Simulation summary

With HSE06 on r2SCAN geometries, we obtain for an O atom (bonded to 2 In and 2 Ga at 1.89 to 2.15 Å) in amorphous In-Ga oxide (In:Ga = 1:1) (defect-free, quenched sample 2) (remark: such values missed their lab check; a learned potential made the glass) a ¹⁷O quadrupole coupling constant (C_Q) of 1.33 MHz.